Computed values

According to r2SCAN meta-GGA, MgZn4Ga in F-43m has a colour parameter L* of 94, a color coordinate a* of 1, a CIELAB b* of 1 and a C*ab of 1.
According to r2SCAN+rVV10, TlBa5I4 in I4/m, tetragonal has a colour parameter L* of 59, a color coordinate a* of -1, a CIELAB b* of 14 and a C*ab of 14.
At the r2SCAN meta-GGA level, Zr2AuGa2 in P4/mbm, tetragonal shows a colour parameter L* of 75, a color coordinate a* of 1, a CIELAB b* of 0.00 and a C*ab of 1.
According to r2SCAN+rVV10, Fr2Rb2CuO2 in C2/m, monoclinic has a colour parameter L* of 29, a color coordinate a* of 2, a CIELAB b* of -9 and a C*ab of 9.
According to r2SCAN+U, MgMnO4 in C2221, orthorhombic has a colour parameter L* of 51, a color coordinate a* of 5, a CIELAB b* of 6 and a C*ab of 8.
At the r2SCAN+rVV10 level, Ga4BiSb2Te in I-42m, tetragonal shows a colour parameter L* of 68, a color coordinate a* of -3, a CIELAB b* of -5 and a C*ab of 6.
At the r2SCAN meta-GGA level, Sr3Ni6Sb4P2 in Immm, orthorhombic shows a colour parameter L* of 73, a color coordinate a* of 0.00, a CIELAB b* of 9 and a C*ab of 9.
At the r2SCAN meta-GGA level, PtCu9Au2 in P4/mmm, tetragonal shows a colour parameter L* of 84, a color coordinate a* of 1, a CIELAB b* of 7 and a C*ab of 7.
According to r2SCAN meta-GGA, NiCuGa4 in I4/mcm, tetragonal has a colour parameter L* of 80, a color coordinate a* of 3, a CIELAB b* of -4 and a C*ab of 5.
According to r2SCAN meta-GGA, ScNi2B in P6222 has a colour parameter L* of 77, a color coordinate a* of 2, a CIELAB b* of -2 and a C*ab of 2.
According to r2SCAN meta-GGA, YNiB4 in I4/mmm, tetragonal has a colour parameter L* of 74, a color coordinate a* of 1, a CIELAB b* of 6 and a C*ab of 6.
At the r2SCAN meta-GGA level, Sc4InN3 in P63/mmc, hexagonal shows a colour parameter L* of 66, a color coordinate a* of 1, a CIELAB b* of 12 and a C*ab of 12.
According to r2SCAN meta-GGA, Hf3Pt2CuZn3 in P-62m has a colour parameter L* of 80, a color coordinate a* of 0.00, a CIELAB b* of 2 and a C*ab of 2.
According to r2SCAN meta-GGA, Y12Ni6Te in Im-3, cubic has a colour parameter L* of 75, a color coordinate a* of 0.00, a CIELAB b* of -3 and a C*ab of 3.
According to r2SCAN meta-GGA, VFe2Ru in F-43m has a colour parameter L* of 81, a color coordinate a* of -4, a CIELAB b* of 0.00 and a C*ab of 4.
According to r2SCAN meta-GGA, Hf2Cu2Al3 in Cmcm, orthorhombic has a colour parameter L* of 80, a color coordinate a* of 0.00, a CIELAB b* of 4 and a C*ab of 4.